| Compound | Symmetry | Case | Functional | Result |
|---|---|---|---|---|
| Cu2HgGeSe2Te2 | Fmm2 | +1.6% biaxial strain in the (010) plane, other dimensions held | PBEsol | density of states N(E) averaged over approximately EF ± 0.2 eV 0.120 states/eV per atom; E_strained − E_unstrained 5.226 meV atom⁻¹; average of the two in-plane principal stresses (tension taken as positive) 1.978 GPa |
| MgNiCuSn | F-43m, No. 216 | - | HSE03 | density of states N(E) averaged over approximately EF ± 0.2 eV 0.233 states/eV per atom; ⟨vF⟩ 11.35 10⁵ m/s; Voigt–Reuss–Hill shear modulus 44.10 GPa; VRH-averaged elastic modulus E 115.9 GPa; second-order elastic constant C11 130.6 GPa; second-order elastic constant C12 90.23 GPa |
| MgNb2Ni3 | P4/mmm, No. 123 | (001) plane strained biaxially by +1.6%, remaining dimensions unchanged | MGGAC | density of states N(E) averaged over approximately EF ± 0.2 eV 0.746 states/eV per atom |
| L12 TiPd3 | Pm-3m, No. 221 | - | optB86b-vdW | density of states N(E) averaged over approximately EF ± 0.2 eV 0.606 states/eV per atom; ⟨vF⟩ 2.030 10⁵ m/s |
| famatinite Cu3SbS4 | - | - | mBEEF | density of states N(E) averaged over approximately EF ± 0.2 eV 0.157 states/eV per atom |
| AgAuS2 | C2/m, No. 12 | - | vdW-DF3-opt1 | density of states N(E) averaged over approximately EF ± 0.2 eV 0.140 states/eV per atom |
| ScPtPd2 | P4/mmm | at 10 GPa | PBEsol | density of states N(E) averaged over approximately EF ± 0.2 eV 0.729 states/eV per atom; ⟨vF⟩ 3.684 10⁵ m/s |
| Ti4AuC2S | P-6m2, No. 187 | - | r²SCAN+D3(BJ) | density of states N(E) averaged over approximately EF ± 0.2 eV 0.590 states/eV per atom |
| Mo2N | P-31m, No. 162 | - | rMS-RPBEl | density of states N(E) averaged over approximately EF ± 0.2 eV 0.602 states/eV per atom |
| VAu | P4/nmm | at 16 GPa | LDA (VWN) | density of states N(E) averaged over approximately EF ± 0.2 eV 1.371 states/eV per atom; ⟨vF⟩ 2.065 10⁵ m/s; largest single-site spin moment (m_max) 0.000 μB |
| Cd3Pt4Zn | I4/mmm | - | r²SCAN | density of states N(E) averaged over approximately EF ± 0.2 eV 0.242 states/eV per atom |
| VMn3Sn2C2 | P3m1, No. 156 | in the VMn3Ga2C2 lattice | HSE06 | density of states N(E) averaged over approximately EF ± 0.2 eV 0.310 states/eV per atom; spin polarization near the Fermi level -8.30 %; largest single-site spin moment (m_max) 3.243 μB |
| LaLuZrGa2 | I-4m2, No. 119 | - | AM05 | density of states N(E) averaged over approximately EF ± 0.2 eV 1.015 states/eV per atom |
| MgGa2 | C2/c | - | LDA | density of states N(E) averaged over approximately EF ± 0.2 eV 0.383 states/eV per atom |
| Ag4SrAs2 | R-3m, No. 166 | - | LDA | density of states N(E) averaged over approximately EF ± 0.2 eV 0.134 states/eV per atom |
| In3NSb2 | P3m1, No. 156 | - | LDA | density of states N(E) averaged over approximately EF ± 0.2 eV 0.258 states/eV per atom |